Simulation summary

Q: What does WC give for Au7Pd (Cmmm) (-1% uniaxial strain along [100])?
A: The cell volume per atom is 17.0 Å³/atom.